Computed values

Q: What does GGA-PBEsol give for the (001) surface of FeMoSi2 in P21 (14.0 Å film)?
A: The density of states N(E) averaged over approximately E$_F$ ± 0.2 eV is 0.866 states/eV per atom, the degree of spin polarisation around E$_F$ is -7.72 % and the maximum site-projected spin moment is 1.335 Bohr magnetons.

Task: estimate the GGA-PBEsol result for indium-site cerium in rhombohedral yttrium indate (YInO$_3$) in R3c (12.5% Ce).
Answer: cell parameter a 5.674 Å, c lattice constant 14.83 Å, mean dopant-site bond length (CN = 6) 2.301 Å and relative change in volume per atom 2.040 %

Q: What does r²SCAN give for tetragonal LaScTe (100) in P4/nmm (11.1 Å film)?
A: The vacuum work function is 3.1 eV.

Task: estimate the LDA result for a 2D form of trigonal Sb$_2$Cl$_3$I$_3$ in P31m (1 layer).
Answer: computed minimum direct energy gap 2.413 eV

Task: estimate the GGA-PBEsol result for B1 sodium hydride (001) (12.0 Å film).
Answer: ionisation energy 4.1 eV

Task: estimate the rev-vdW-DF2 result for neutral antisite scandium on the gold sublattice in trigonal Sc$_2$AuGaTe$_5$ in P3m1 (36-atom cell).
Answer: density of states N(E) averaged over approximately E$_F$ ± 0.4 eV 0.366 states/eV per atom

Task: estimate the r2SCAN+rVV10 result for trigonal Mo$_4$STe$_7$ in P3m1.
Answer: computed electronic gap between occupied and empty levels 0.000 eV

Task: estimate the GGA-PBEsol result for the (111) surface of LuPd3 in Pm-3m (4.6 Å film).
Answer: density of states N(E) averaged over approximately E$_F$ ± 0.2 eV 0.651 states/eV per atom